DFT results

germanium monophosphide, two-dimensional crystal, two layers, parallel, P over a deeper P / rVV10 / electron affinity 4.79 eV
CaIMgSb, two-dimensional crystal / rVV10 / electron affinity 3.72 eV
SiS2, sheet, two layers, parallel, S over S / HSE06+D3 / electron affinity 4.78 eV
At$_2$Sn, two-dimensional crystal, two layers, parallel, At over Sn / LDA / electron affinity 4.15 eV
ZrSeHI, sheet / r²SCAN+D3(BJ) (remark: doubtful) / electron affinity 2.64 eV
At$_2$Pb, two-dimensional crystal, two layers, parallel, At over a deeper At / LDA / electron affinity 4.29 eV
boron monoselenide, two-dimensional crystal, two layers, turned 180°, Se over Se / r²SCAN+D3(BJ) / electron affinity 2.95 eV
Bi$_2$Po$_2$S, two-dimensional crystal, two layers, parallel, Po over Po / r²SCAN+D3(BJ) / electron affinity 4.26 eV